| Crystal | Space group | Functional | Atomic volume [Å³ per atom] |
|---|---|---|---|
| HInRb | R3̄m | r2SCAN | 28.7 |
| SrTe₂Tl₂ | R3̄m | r2SCAN+rVV10 | 36.0 |
| cubic CsK₂Sb | - | r2SCAN | 40.3 |
| O₄TaTl | I4₁md | r2SCAN+rVV10 | 12.9 |
| AsAu | P2₁2₁2₁ | r2SCAN+rVV10 | 20.6 |
| CaFeVO4 | Pnma | r2SCAN+U | 12.6 |
| Na₂Ni₃O₆ | C2/m | r2SCAN+U | 10.4 |
| LiMnF4 | C2/m | r2SCAN+rVV10 | 10.6 |